Simulation summary

With hybrid DFT (HSE06), we obtain for the (100) face of Cu$_{8}$Ge [I4/mmm] (15.3 Å thin film) a WF of 4.20 eV.
With hybrid DFT (HSE06), we obtain for the (110) face of Hf$_{2}$MoRu [P4/mmm] (11.4 Å thin film) a WF of 4.25 eV.
Calculations on the (110) face of Ir$_{2}$CuZn [P4mm] (3.8 Å thin film) with DFT (LDA) yield a WF of 4.64 eV.
Calculations on the (100) face of LaAuN [P4/nmm] (3.6 Å thin film) with DFT-PBEsol yield a WF of 2.20 eV.